Within HSE06, a (1 0 0) slab of YScGa (space group #129) (film 8.5 angstroms in thickness) is found to have a work function of 2.80 eV.
Within rVV10, Bi5SbS2Te7 (space group #8) is found to have an electron effective mass of 0.12 electron masses.
A tantalum atom occupying a magnesium lattice site in chalcopyrite MgGeP2 (10% Ta doping) was studied in r²SCANh, where its theoretical widest gap near the Fermi level equals 0.611 eV, its theoretical gap between filled and empty levels equals 0.000 eV, its net spin moment of the cell equals 1 μB and its largest spin moment on one atom equals 0.517 μB. When undoped MgGeP2 (sphalerite, F-43m) is measured, the band gap is 2.0 eV.
Within MS0, a (1 0 1) slab of PdNi2Al3 (space group #123) (film 11.1 angstroms in thickness) (remark: doubtful: it includes the strain energy of another functional's geometry) is found to have a surface energy of 2.23 J/m².